DFT results

Formula & Space group & Functional & Median of the energy distribution of optical transitions [eV] \\
\hline
monoclinic magnesium orthogermanate (Mg$_{2}$GeO$_{4}$) & C2/m & r2SCAN meta-GGA & 11.34 \\